Computed values

[MACE-MPA-0 (machine-learned potential)] TaNbN in #164: lowest optical phonon at the zone centre (negative if imaginary) = 35.02 cm⁻¹
[LAK] HfTi3C3N in #160: density of states within about 0.4 eV of the Fermi level = 0.176 states/eV per atom
[r2SCAN] Y2IrIn in P4/mmm, neutral Ir vacancy, 32-atom cell: density of states within about 0.4 eV of the Fermi level = 0.504 states/eV per atom
[r2SCAN+D3(BJ)] K6ZnCdH10 in #121: hole mass (harmonic mean over directions) = 2.032 m_e